Computed values

freestanding (011)-oriented antipolar Pbca HfO2 thin film with a thickness of 8 cation layers, indexed on a 10.0 × 5.2 × 5.0 Å cell, with 6 H2O taken up on each face per 72 Å² cell
functional: r2SCAN+rVV10
remark: not checked against measurements
mean cation–O bond length for 3-coordinate O at the surface: 2.12 Å
mean net Bader charge of surface O coordinated to 3 metal atoms: -1.31 e
average metal–OH bond length of surface μ_1-OH: 2.07 Å
average Bader charge on surface OH species coordinated to 1 metal atom: -0.69 e
mean d(M–OH) for surface OH bonded to 2 cations: 2.16 Å
average Bader charge on surface OH groups coordinated to 2 metal atoms: -0.69 e